DFT results

orthorhombic Ge4 Ir2 S5 in Cmc21, #36
functional: r²SCAN
Fröhlich α_e: 0.46
large electron polaron binding energy: 16.3 meV
⟨ħω_LO⟩: 35 meV
high-frequency dielectric constant ε_∞ used in the polaron model: 11.07
total (electronic + ionic) dielectric constant used for polaron modeling: 15.6

trigonal Bi2 O6 Sr1 in P-31m, #162
functional: r²SCAN
Fröhlich α_e: 1.71
large electron polaron binding energy: 88.6 meV
Fröhlich polaron coupling constant α_h of valence-band holes: 5.52
⟨ħω_LO⟩: 51 meV
high-frequency dielectric constant ε_∞ used in the polaron model: 4.05
total (electronic + ionic) dielectric constant used for polaron modeling: 10.8